Computed values

bare Si(001)-2×1, band of the bend of SiH bonded to three Si (2 modes per cell) at the reacting site after the step SiH3CH3(g) → SiH2CH3* + H* (at the two atoms of one dimer (bare Si and bare Si)), 2.4 nm² cell by GGA-PBEsol (remark: not checked against measurements; the product may have lower forms; rough, from few k-points) → IR band intensity per simulation cell (sum over both field directions parallel to the surface) 510 km/mol
α-cristobalite SiO$_2$(101) surface with 4.9 single silanol groups per nm², band of the O-H stretch of hydrogen-bonded OH bonded to Si (the higher in wavenumber of 2 such; one mode per cell) at the reacting site after the step Hf-O-H* + SiCl4 → Hf-O-SiCl3* + HCl (earlier: HfCl4 binds at O-H and loses Cl as HCl, then H2O replaces the grafted group's Cl with OH, releasing HCl (three times)), 1.6 nm² cell by r²SCAN+rVV10 (remark: not checked against measurements; the product may have lower forms) → absolute IR intensity A per cell (E-field perpendicular to the surface) 230 km/mol